Simulation summary

K2Ba2Mg7Ga4F24 (Fd-3m) by r2SCAN -> magnetic moment per atom 0.00 Bohr magnetons per atom
orthorhombic CaMnS4Si (Pmn2_1) by r2SCAN -> magnetic moment per atom 0.00 Bohr magnetons per atom
La2Cu2O5 (Pbam) by r²SCAN+U -> magnetic moment per atom 0.00 Bohr magnetons per atom
rhombohedral BaIInTe (R3m) by r²SCAN+rVV10 -> magnetic moment per atom 0.00 Bohr magnetons per atom